r2SCAN molecular dynamics gives the recoil ejection of Ge from the surface of p(2×2)-reconstructed clean Ge(100) with buckled dimers (kick 50° from the outward normal at a random open azimuth to the Ge atom, which has 3 Ge-Ge bonds to the surface and is outermost, 1.28 nm² cell at 0 K, one trajectory after a recoil of 11.08 eV) an E_kin,⊥ of the Ge atom at 14.84 fs of 3.98 eV, an E_kin,⊥ of the Ge atom at 31.52 fs of 2.87 eV, an E_kin,⊥ of the Ge atom at 52.01 fs of 2.07 eV, an E_kin,⊥ of the Ge atom at 73.75 fs of 1.65 eV, an E_kin,⊥ of the Ge atom at 100.67 fs of 1.38 eV and an E_kin,⊥ of the Ge atom at 127.54 fs of 1.10 eV.